Computed values

beta-trisilicon tetranitride (P6₃/m), Sn_Si defect, charge -1, spin 1/2, about Cs symmetry, nucleus: N with 3 Si at 1.74 to 1.77 Å, 3.03 Å from the atom with the most spin / HSE06 (remark: this charge is never the stable one) / atomic p spin population ρp (PAW sphere) 0.012 electrons
the aqueous reaction HF + GeH2(GeH3)2 → GeH2F(GeH3) + GeH4, undissociated molecules at 1 mol/L in pure water, no explicit solvent / DLPNO-CCSD(T)/CBS//B3LYP-D4 plus ωB97M-V/SMD solvation (remark: checked against only a few measurements; the continuum hydrates HF too weakly) / reaction free energy at 25 °C -14.6 kJ mol⁻¹
Si₄O₅N₂ (amorphous), one CO molecule, at one cell's lowest site, centred 2.86 Å from the nearest atom of the undisturbed glass, closest contact C to O 2.70 Å / rev-vdW-DF2 on r²SCAN+rVV10 geometries (remark: not checked against measurements; a learned potential made the glass; for the intact gas, which may also react with the glass) / gas insertion energy E_ins (w.r.t. the free gas, negative for binding) -0.06 eV
amorphous Al₂O₃ with 7.2×10¹⁴ OH/cm², reaction O-H* + AlMe3 → O-AlMe2* + CH4 (AlMe3 = trimethylaluminium) at a full inhibitor layer of (dimethylamino)trimethylsilane (bound by SiMe3(NMe2) + H* → SiC3H9* + C2H7N; 2.7 per nm²), less one molecule per cell,, 1.11 nm² cell, gas at 10 Pa / transition-state theory on optB88-vdW//r²SCAN+rVV10 (remark: not checked against measurements; one patch of a glass that a learned potential made; the slab has a lower form; with estimated vibrations) / Ea(from adsorbed state, 250 °C) in the Arrhenius rate law 0.20 eV / log10 of the first-order rate constant for reaction of the adsorbed species, in s⁻¹, at 250 °C 11.2 / log10(k_rev/s⁻¹) at 250 °C -7.9 / Arrhenius activation energy for desorption of the gaseous product at 250 °C 0.24 eV / log10 of the desorption rate constant of the gaseous product in s⁻¹ at 250 °C 10.8 / log10 of the reaction probability at 250 °C 0.0